{"compound": "amorphous InGaZnO4 of low density (4.75 g/cm³)", "system": "Zn atom (bonded to 4 O at 1.87 to 2.11 Å), defect-free, quenched sample 3", "method": "r2SCAN", "remark": "such values missed their lab check; a learned potential made the glass", "⁶⁷Zn quadrupole coupling C_Q (eQV_zz/h) [MHz]": -28.0, "EFG asymmetry parameter η": 0.45}